trigonal LiNbO₃, substitutional molybdenum on the lithium site, chemical potentials referenced to the elemental phases
functional: hybrid DFT (HSE06)
remark: a hybrid suits this metal reservoir poorly; not checked against measurements
formation energy at the VBM for charge state +4: -10.77 eV
formation energy at the VBM for charge state +3: -7.86 eV
formation energy at the VBM for charge state +2: -4.69 eV
formation energy at the VBM for charge state +1: -0.48 eV
formation energy at the VBM for charge state -1: 8.13 eV

tungsten nitride WN [Pm3̄m, no. 221], cobalt interstitial defect
functional: RPBE on r²SCAN geometries
remark: not checked against measurements
E_sol(Co) vs. bulk Co: 1.25 eV

the aqueous cleavage of the Nb-O bond of NbO(OH)2-ONbO(OH)2 (a cluster model of Nb2O5) by H3PO4, 3 further explicit waters, etchant at 1 mol/L, a path on which the metal first binds the new group
functional: r²SCAN-D4/SMD//B3LYP-D4
remark: this method missed its lab check; includes the metal's uptake of water; the metal may hold too few waters; forms with a further bridge, which can be much lower, were left out
relative Gibbs energy of the post-reaction complex (25 °C, separated reactants as zero): -13.7 kJ/mol

amorphous InGaZnO4 of low density (5.24 g/cm³), Ga atom (bonded to 5 O; 3.83 Å from the defect) at an O vacancy (charge +2; the missing O was bonded to 1 Ga and 2 Zn; nearest metals Zn at 1.9 Å, Zn at 2.0 Å, Ga at 2.2 Å, Zn at 3.3 Å and Ga at 3.5 Å)
functional: DFT (r2SCAN)
remark: not checked against measurements; a learned potential made the glass; without the cell's charged background, about 0.2 eV higher per unit of positive charge; with the core hole its sign may differ
Ga 1s XPS binding energy shift (initial-state approximation) referenced to the mean of all Ga sites in the defect-free film: 0.10 eV
Ga 1s BE shift (initial state only, same atom, defective minus pristine): 0.12 eV

an isolated pair of neutral Mg and Ga atoms, lowest electronic state found, relative to the separate atoms
functional: scalar-relativistic PBE0
remark: not checked against measurements
pair interaction energy at an interatomic distance of 1.1 Å: 39.83 eV
pair interaction energy at an interatomic distance of 1.2 Å: 27.27 eV
pair interaction energy at an interatomic distance of 1.3 Å: 19.20 eV
pair interaction energy at an interatomic distance of 1.4 Å: 13.76 eV
pair interaction energy at an interatomic distance of 1.5 Å: 9.928 eV
pair interaction energy at an interatomic distance of 1.6 Å: 7.175 eV

3C-SiC, substitutional lanthanum on the silicon site, charge-neutral paramagnetic centers with 1 unpaired electron, N_def = 1×10^20 cm^-3
functional: PBEsol (partly with r²SCAN force constants) + T-matrix and Boltzmann transport
remark: the same calculation in r2SCAN missed its lab check; leaves out scattering by the defect's spin or reorientation; may not be converged in the phonon mesh; from a small supercell, whose images affect the defect strongly; sensitive to a small gap between the defect's levels
reduction in lattice thermal conductivity at 300 K: 75 %
thermal resistivity increment ΔW (300 K): 6.3 m K/kW

one Sb atom on free-standing graphene with a V1 defect (single C vacancy)
functional: HSE06+rVV10 on r²SCAN+rVV10 geometries
remark: the same calculation in r2SCAN+rVV10 missed its lab check
Eb at the lowest-energy site, relative to the free atom (positive = bound): 5.39 eV
energy of the transition state for crossing the sheet, with the free atom as zero: 0.19 eV
lowest-energy-site energy with respect to an adatom on the pristine monolayer: -5.20 eV
relative energy of the pass-through transition state (zero: adatom on pristine sheet): 0.38 eV

O₂ at an tellurium site in freestanding monolayer 2H-MoTe₂
functional: hybrid DFT (HSE06)
remark: not checked against measurements
formation enthalpy of the neutral defect with respect to O₂(g) and Te(s): -1.67 eV

[Zn(C₆H₅N₃)(H₂O)₅]²⁺(aq) ⇌ [Zn(C₆H₄N₃)(H₂O)₅]⁺(aq) + H⁺(aq), ligand, in any protonation state: benzotriazole
functional: ωB97M-V/SMD//B3LYP-D4 with 12 explicit outer waters
remark: this method missed its lab check; the method's mean absolute error on like measurements is 1.6 log units
ionisation constant pKa at 25 °C: 4.2
standard Gibbs free energy of reaction at 25 °C: 24.0 kJ/mol

cubic SrTiO3 [Pm-3m], Sn on Sr's site
functional: hybrid DFT (HSE06)
shortest Sn–O bond length, q = +2: 2.14 angstrom
displacement of Sn from the lattice site in charge state +2: 0.57 angstrom
shortest Sn–O bond length, q = 0: 2.23 angstrom
displacement of Sn from the lattice site in charge state 0: 0.45 angstrom

Si–N scission by OH⁻(aq) at Si(NH₂)₂-NH in cyclo-Si(NH₂)₂NH(SiH₂NH)₂ (Si3N4 cluster model), explicit solvation by 3 further H2O, 1 mol dm⁻³ etchant, associative mechanism as an alternative to the lowest route found
functional: ωB97M-V/SMD//B3LYP-D4
remark: this method missed its lab check; ωB97M-V's Si-N barriers are far below those from measured etch rates
free energy of activation ΔG_act (25 °C, max. rise from reactants or any prior minimum): 71.4 kJ/mol

amorphous In-Ga-O with In:Ga = 1:5, O atom (bonded to 2 In and 2 Ga at 1.94 to 2.41 Å), pristine, quenched model 1
functional: LAK on r²SCAN geometries
remark: such values missed their lab check; a learned potential made the glass
¹⁷O quadrupole coupling constant (C_Q): -1.40 MHz